First-principles data

We ran RPBE on rescaled r2SCAN geometries on a free-standing 1.01 nm diameter [100] nanowire of Mo (space group Im-3m) (16 atoms per repeat, 300 K, current along the wire) (remark: not checked against measurements) and found that its Sharvin conductance is 14.5 G₀, its area-normalized ballistic conductance is 1.39 ×10¹⁵ S/m², its conductance per unit cross section relative to bulk in the ballistic limit is 1.12 and its relative conductivity σ/σ_bulk (constant-τ approximation, same τ for both) is 0.707. When a free-standing 0.81 nm diameter [2-1-10] nanowire of Os (space group P63/mmc) (10 atoms per repeat, 300 K, current along the wire) is calculated with RPBE on rescaled r2SCAN geometries (remark: not checked against measurements; functionals differ widely on its moments; its moments gain little, and may vanish with more k-points), the Sharvin conductance at a Fermi-level offset of -0.2 eV is 8.44 G₀, the Sharvin conductance at a Fermi-level offset of -0.1 eV is 8.90 G₀, the Sharvin conductance at a Fermi-level offset of +0.1 eV is 11.0 G₀ and the Sharvin conductance at a Fermi-level offset of +0.2 eV is 11.4 G₀. When an isolated [110] wire in vacuum, 1.25 nm in diameter, of NbP (space group I41md, no. 109) (36 atoms per repeat, as Nb18P18, 300 K, current along the wire) is calculated with PBEsol + non-self-consistent spin-orbit coupling on rescaled r2SCAN geometries (remark: not checked against measurements; partly reconstructed from the ideal cut; functionals differ widely on its moments; its moments gain little, and may vanish with more k-points; the k-mesh may miscount a channel), the Sharvin conductance at a Fermi-level offset of -0.2 eV is 3.38 G₀, the Sharvin conductance at a Fermi-level offset of -0.1 eV is 2.80 G₀, the Sharvin conductance at a Fermi-level offset of +0.1 eV is 2.54 G₀ and the Sharvin conductance at a Fermi-level offset of +0.2 eV is 3.43 G₀. When an isolated [110] wire in vacuum, 0.78 nm in diameter, of RuSi (space group Pm-3m, no. 221) (16 atoms per repeat, as Ru8Si8, 300 K, current along the wire) is calculated with r²SCAN (remark: not checked against measurements; magnetic here, unlike the bulk, perhaps spuriously), the Sharvin conductance is 4.65 G₀, the area-normalized ballistic conductance is 0.749 ×10¹⁵ S/m², the conductance per unit cross section relative to bulk in the ballistic limit is 1.74, the relative conductivity σ/σ_bulk (constant-τ approximation, same τ for both) is 0.848 and the majority-spin fraction of the ballistic conductance is 48 %. We ran PBEsol + non-self-consistent spin-orbit coupling on rescaled r2SCAN geometries on an isolated [100] wire in vacuum, 0.47 nm in diameter, of Au (space group Fm-3m, no. 225) (4 atoms per repeat, 300 K, current along the wire) (remark: not checked against measurements) and found that its Sharvin conductance is 3.00 G₀, its area-normalized ballistic conductance is 1.39 ×10¹⁵ S/m², its conductance per unit cross section relative to bulk in the ballistic limit is 1.58 and its relative conductivity σ/σ_bulk (constant-τ approximation, same τ for both) is 1.01. We ran RPBE on rescaled r2SCAN geometries on an isolated [100] wire in vacuum, 0.8 nm in diameter, of Mo2N (space group I41/amd, no. 141) (18 atoms per repeat, as Mo12N6, 300 K, current along the wire) (remark: not checked against measurements; partly reconstructed from the ideal cut) and found that its Sharvin conductance at a Fermi-level offset of -0.2 eV is 6.89 G₀, its Sharvin conductance at a Fermi-level offset of -0.1 eV is 6.11 G₀, its Sharvin conductance at a Fermi-level offset of +0.1 eV is 3.93 G₀ and its Sharvin conductance at a Fermi-level offset of +0.2 eV is 4.94 G₀. When an isolated [110] wire in vacuum, 0.46 nm in diameter, of CoAl (space group Pm-3m, no. 221) (6 atoms per repeat, as Al3Co3, 300 K, current along the wire) is calculated with RPBE on rescaled PBEsol geometries (remark: not checked against measurements; partly reconstructed from the ideal cut), the Sharvin conductance is 2.03 G₀, the area-normalized ballistic conductance is 0.897 ×10¹⁵ S/m², the conductance per unit cross section relative to bulk in the ballistic limit is 2.14, the relative conductivity σ/σ_bulk (constant-τ approximation, same τ for both) is 2.63 and the majority-spin fraction of the ballistic conductance is 75 %. We ran RPBE on rescaled r2SCAN geometries on a free-standing 0.78 nm diameter [100] nanowire of TaP (space group I41md) (10 atoms per repeat, as Ta5P5, 300 K, current along the wire) (remark: not checked against measurements; very sensitive to the Fermi level) and found that its Sharvin conductance is 2.58 G₀, its area-normalized ballistic conductance is 0.416 ×10¹⁵ S/m², its conductance per unit cross section relative to bulk in the ballistic limit is 8.24 and its relative conductivity σ/σ_bulk (constant-τ approximation, same τ for both) is 7.47. When an isolated [110] wire in vacuum, 0.94 nm in diameter, of NiAl (space group Pm-3m, no. 221) (24 atoms per repeat, as Al12Ni12, 300 K, current along the wire) is calculated with RPBE on rescaled r2SCAN geometries (remark: not checked against measurements), the Sharvin conductance at a Fermi-level offset of -0.2 eV is 7.27 G₀, the Sharvin conductance at a Fermi-level offset of -0.1 eV is 7.66 G₀, the Sharvin conductance at a Fermi-level offset of +0.1 eV is 9.90 G₀ and the Sharvin conductance at a Fermi-level offset of +0.2 eV is 8.92 G₀. We ran PBEsol + non-self-consistent spin-orbit coupling on rescaled r2SCAN geometries on an isolated [010] wire in vacuum, 0.47 nm in diameter, of RhSi (space group Pnma, no. 62) (4 atoms per repeat, as Rh2Si2, 300 K, current along the wire) (remark: not checked against measurements; very sensitive to the Fermi level) and found that its Sharvin conductance is 1.88 G₀, its area-normalized ballistic conductance is 0.831 ×10¹⁵ S/m², its conductance per unit cross section relative to bulk in the ballistic limit is 2.22 and its relative conductivity σ/σ_bulk (constant-τ approximation, same τ for both) is 2.34. When an isolated [111] wire in vacuum, 0.96 nm in diameter, of IrAl (space group Pm-3m, no. 221) (28 atoms per repeat, as Al14Ir14, 300 K, current along the wire) is calculated with r²SCAN (remark: not checked against measurements; magnetic here, unlike the bulk, perhaps spuriously; functionals differ widely on its moments; another spin state competes; the k-mesh may miscount a channel), the Sharvin conductance at a Fermi-level offset of -0.2 eV is 5.43 G₀, the Sharvin conductance at a Fermi-level offset of -0.1 eV is 5.35 G₀, the Sharvin conductance at a Fermi-level offset of +0.1 eV is 3.76 G₀ and the Sharvin conductance at a Fermi-level offset of +0.2 eV is 4.16 G₀. When an isolated [10-10] wire in vacuum, 0.47 nm in diameter, of Ru (space group P63/mmc, no. 194) (6 atoms per repeat, 300 K, current along the wire) is calculated with RPBE on rescaled r2SCAN geometries (remark: not checked against measurements), the Sharvin conductance at a Fermi-level offset of -0.2 eV is 3.15 G₀, the Sharvin conductance at a Fermi-level offset of -0.1 eV is 2.48 G₀, the Sharvin conductance at a Fermi-level offset of +0.1 eV is 3.17 G₀ and the Sharvin conductance at a Fermi-level offset of +0.2 eV is 2.85 G₀. When a free-standing 0.86 nm diameter [010] nanowire of PtSi (space group Pnma) (14 atoms per repeat, as Pt7Si7, 300 K, current along the wire) is calculated with r²SCAN (remark: not checked against measurements; partly reconstructed from the ideal cut), the Sharvin conductance is 3.14 G₀, the area-normalized ballistic conductance is 0.415 ×10¹⁵ S/m², the conductance per unit cross section relative to bulk in the ballistic limit is 0.967 and the relative conductivity σ/σ_bulk (constant-τ approximation, same τ for both) is 0.546. When a free-standing 1.05 nm diameter [100] nanowire of NiSi2 (space group Fm-3m) (36 atoms per repeat, as Ni12Si24, 300 K, current along the wire) is calculated with r²SCAN (remark: not checked against measurements), the Sharvin conductance at a Fermi-level offset of -0.2 eV is 7.23 G₀, the Sharvin conductance at a Fermi-level offset of -0.1 eV is 5.38 G₀, the Sharvin conductance at a Fermi-level offset of +0.1 eV is 5.57 G₀ and the Sharvin conductance at a Fermi-level offset of +0.2 eV is 6.77 G₀. When an isolated [111] wire in vacuum, 0.77 nm in diameter, of Ag (space group Fm-3m, no. 225) (19 atoms per repeat, 300 K, current along the wire) is calculated with r²SCAN (remark: not checked against measurements), the Sharvin conductance at a Fermi-level offset of -0.2 eV is 5.82 G₀, the Sharvin conductance at a Fermi-level offset of -0.1 eV is 5.96 G₀, the Sharvin conductance at a Fermi-level offset of +0.1 eV is 4.53 G₀ and the Sharvin conductance at a Fermi-level offset of +0.2 eV is 4.00 G₀. We ran PBEsol on rescaled r2SCAN geometries on an isolated [110] wire in vacuum, 0.63 nm in diameter, of Ir (space group Fm-3m, no. 225) (6 atoms per repeat, 300 K, current along the wire) (remark: not checked against measurements; the relaxation wasn't fully converged; functionals differ widely on its moments) and found that its Sharvin conductance at a Fermi-level offset of -0.2 eV is 9.78 G₀, its Sharvin conductance at a Fermi-level offset of -0.1 eV is 10.0 G₀, its Sharvin conductance at a Fermi-level offset of +0.1 eV is 7.34 G₀ and its Sharvin conductance at a Fermi-level offset of +0.2 eV is 6.82 G₀.